Simulation summary

According to LDA, NiAg6Al in P4/mmm, No. 123 has a density of states within about 0.2 eV of the Fermi level of 0.435 states/eV per atom.